DFT results

We ran r2SCAN+D3(BJ) on neutral Se on the S site in ordered AlSe<sub>0.75</sub>S<sub>0.25</sub> (P3m1, #156) (32-site supercell, all Δμ = 0 relative to the elemental phases) and found that its defect formation enthalpy ΔH<sub>f</sub> is 0.42 eV.
We ran PBE+D3(BJ) on a neutral Se vacancy defect in ZrHf<sub>2</sub>S<sub>4</sub>Se<sub>2</sub> (C2/m, #12) (27-site supercell, all Δμ = 0 relative to the elemental phases) and found that its defect formation enthalpy ΔH<sub>f</sub> is 3.25 eV.
When a neutral native Se interstitial in ZrSc<sub>2</sub>As<sub>2</sub>Se<sub>2</sub> (Pmmm, #47) (28-site supercell, all Δμ = 0 relative to the elemental phases) is calculated with PET-OMat-S (machine-learned potential), the defect formation enthalpy ΔH<sub>f</sub> is 0.14 eV.
When neutral Cu in an interstitial position in TlLuSe<sub>2</sub> (R-3m, #166) (28-site supercell, all Δμ = 0 relative to the elemental phases) is calculated with LDA (remark: doubtful: it includes the strain energy of another functional's geometry), the defect formation enthalpy ΔH<sub>f</sub> is 1.38 eV.
When a neutral Sn vacancy in SnPtSSe3 (P3m1) (24-atom cell, from the pure elements) is calculated with SevenNet-l3i5 (machine-learned potential) (remark: doubtful: it includes the strain energy of another functional's geometry), the defect formation enthalpy ΔH<sub>f</sub> is 3.06 eV.
We ran SevenNet-l3i5 (machine-learned potential) on a neutral Mo vacancy defect (site 1 of 2) in Mo<sub>3</sub>TaN<sub>4</sub> (P-6m2, #187) (32-site supercell, all Δμ = 0 relative to the elemental phases) and found that its defect formation enthalpy ΔH<sub>f</sub> is 1.02 eV.
When a neutral Se vacancy defect in manganese monoselenide (R-3m, #166) (28-atom host supercell, Se-rich regime) is calculated with LDA (remark: doubtful: it includes the strain energy of another functional's geometry), the defect formation enthalpy ΔH<sub>f</sub> is 2.75 eV.
We ran PBE on neutral N in an interstitial position in face-centered cubic platinum (27-site supercell, all Δμ = 0 relative to the elemental phases) and found that its defect formation enthalpy ΔH<sub>f</sub> is 2.46 eV.
We ran revTPSS on neutral As on the Al site (site 1 of 4) in ordered AlP<sub>0.75</sub>As<sub>0.25</sub> (Cm, #8) (48-site supercell, all Δμ = 0 relative to the elemental phases) (remark: doubtful: it includes the strain energy of another functional's geometry) and found that its defect formation enthalpy ΔH<sub>f</sub> is 2.67 eV.
When a neutral Ge vacancy defect (next to 3 Ge and 1 Sn) in ordered Sn<sub>0.25</sub>Ge<sub>0.75</sub> (P6<sub>3</sub>mc, #186) (32-atom host supercell, Ge-rich regime) is calculated with PBE, the defect formation enthalpy ΔH<sub>f</sub> is 1.83 eV.
When a neutral Al vacancy defect (site 1 of 3) in Al<sub>3</sub>InZn<sub>2</sub>O<sub>8</sub> (P1, #1) (28-site supercell, all Δμ = 0 relative to the elemental phases) is calculated with BLYP+D3 (remark: doubtful: it includes the strain energy of another functional's geometry), the defect formation enthalpy ΔH<sub>f</sub> is 11.98 eV.
We ran PBEsol on a neutral Mg vacancy (site 1 of 3) in Mg3Zn4S6Se (P1) (28-atom cell, from the pure elements) and found that its defect formation enthalpy ΔH<sub>f</sub> is 5.67 eV.
We ran SevenNet-l3i5 (machine-learned potential) on a neutral S vacancy defect in a sheet of niobium(IV) sulfide (36-atom host supercell, S-rich regime) and found that its defect formation enthalpy ΔH<sub>f</sub> is 2.02 eV.
We ran PBE on neutral H in an interstitial position in Co<sub>2</sub>TaSc (P4/mmm, #123) (32-site supercell, all Δμ = 0 relative to the elemental phases) and found that its defect formation enthalpy ΔH<sub>f</sub> is -0.49 eV.
When neutral Se on the S site (site 3 of 3) in Mo<sub>4</sub>Se<sub>4</sub>TeS<sub>3</sub> (Cm, #8) (24-site supercell, all Δμ = 0 relative to the elemental phases) is calculated with LDA (remark: doubtful: it includes the strain energy of another functional's geometry), the defect formation enthalpy ΔH<sub>f</sub> is 0.84 eV.
We ran PBEsol on a neutral native Ge interstitial in Zr<sub>2</sub>GeSiS<sub>2</sub> (P-4m2, #115) (24-site supercell, all Δμ = 0 relative to the elemental phases) and found that its defect formation enthalpy ΔH<sub>f</sub> is 6.21 eV.
We ran r2SCAN on a neutral O vacancy defect (next to 1 Ti and 2 Zr) in ordered Zr<sub>0.5</sub>Ti<sub>0.5</sub>O<sub>2</sub> (P2/c, #13) (36-site supercell, all Δμ = 0 relative to the elemental phases) (remark: doubtful: it includes the strain energy of another functional's geometry) and found that its defect formation enthalpy ΔH<sub>f</sub> is 6.25 eV.
When a neutral Sb vacancy defect (4-fold site) in Pd<sub>2</sub>LaSb<sub>2</sub> (P4/nmm, #129) (30-site supercell, all Δμ = 0 relative to the elemental phases) is calculated with AM05 (remark: doubtful: it includes the strain energy of another functional's geometry), the defect formation enthalpy ΔH<sub>f</sub> is 1.69 eV.
When a neutral S-on-Pb antisite (next to 6 Te) in Pb4SnS2Te3 (C2/m) (30-atom cell, from the pure elements) is calculated with SCAN (remark: doubtful: it includes the strain energy of another functional's geometry), the defect formation enthalpy ΔH<sub>f</sub> is 1.80 eV.
When a neutral Sn interstitial in SrSnP (P4/nmm) (24-atom cell, from the pure elements) is calculated with PBE (remark: doubtful: it includes the strain energy of another functional's geometry), the defect formation enthalpy ΔH<sub>f</sub> is 2.32 eV.
We ran r2SCAN on a neutral Sn vacancy defect in ordered Sn<sub>0.25</sub>Si<sub>0.75</sub> (Pmn2<sub>1</sub>, #31) (32-atom host supercell, Sn-rich regime) and found that its defect formation enthalpy ΔH<sub>f</sub> is 3.35 eV.
When neutral Li in an interstitial position in rock-salt lead monotelluride (Fm-3m, #225) (32-atom host supercell, Pb-rich regime) is calculated with r2SCAN+rVV10 (remark: doubtful: it includes the strain energy of another functional's geometry), the defect formation enthalpy ΔH<sub>f</sub> is -0.01 eV.
When a neutral N vacancy defect in trizirconium tetranitride (I-43d, #220) (28-atom host supercell, N-rich regime) is calculated with PBEsol, the defect formation enthalpy ΔH<sub>f</sub> is 3.85 eV.
We ran PBE+D4 on a neutral S vacancy defect (next to 4 Cd) in ordered Mg<sub>0.25</sub>Cd<sub>0.75</sub>S (Amm2, #38) (32-site supercell, all Δμ = 0 relative to the elemental phases) (remark: doubtful: it includes the strain energy of another functional's geometry) and found that its defect formation enthalpy ΔH<sub>f</sub> is 2.92 eV.
We ran r2SCAN on a neutral Mo vacancy defect (site 4 of 4) in ordered MoS<sub>0.25</sub>Te<sub>1.75</sub> (P3m1, #156) (36-site supercell, all Δμ = 0 relative to the elemental phases) (remark: doubtful: it includes the strain energy of another functional's geometry) and found that its defect formation enthalpy ΔH<sub>f</sub> is 3.46 eV.
We ran LDA on a neutral Zr vacancy defect (site 3 of 3) in Zr<sub>3</sub>Hf<sub>3</sub>N<sub>4</sub>O<sub>6</sub> (Cm, #8) (32-site supercell, all Δμ = 0 relative to the elemental phases) (remark: doubtful: it includes the strain energy of another functional's geometry) and found that its defect formation enthalpy ΔH<sub>f</sub> is 13.92 eV.
We ran PBE on neutral Zn on the Hg site in ZnHgMg<sub>2</sub>O<sub>4</sub> (Amm2, #38) (32-site supercell, all Δμ = 0 relative to the elemental phases) and found that its defect formation enthalpy ΔH<sub>f</sub> is -2.61 eV.
We ran SevenNet-0 (machine-learned potential) on a neutral Se vacancy defect in B1 lead monoselenide (32-atom host supercell, Pb-rich regime) and found that its defect formation enthalpy ΔH<sub>f</sub> is 0.33 eV.
When a neutral Sb vacancy defect in ordered Cu<sub>2</sub>Sb<sub>0.5</sub>As<sub>0.5</sub> (P4mm, #99) (24-site supercell, all Δμ = 0 relative to the elemental phases) is calculated with MACE-MPA-0 (machine-learned potential), the defect formation enthalpy ΔH<sub>f</sub> is 1.34 eV.
When neutral Se on the W site (next to 3 S and 3 Se) in ordered WS<sub>0.5</sub>Se<sub>1.5</sub> (P3m1, #156) (24-site supercell, all Δμ = 0 relative to the elemental phases) is calculated with LDA (remark: doubtful: it includes the strain energy of another functional's geometry), the defect formation enthalpy ΔH<sub>f</sub> is 5.00 eV.
We ran PBE on a neutral W vacancy defect (next to 4 S and 2 Se) in a sheet of W<sub>3</sub>S<sub>5</sub>Se (27-site supercell, all Δμ = 0 relative to the elemental phases) (remark: doubtful: it includes the strain energy of another functional's geometry) and found that its defect formation enthalpy ΔH<sub>f</sub> is 6.20 eV.
We ran LDA on a neutral Zr vacancy in ZrN (P63/mmc) (36-atom cell, Zr-rich) (remark: doubtful: it includes the strain energy of another functional's geometry) and found that its defect formation enthalpy ΔH<sub>f</sub> is 5.20 eV.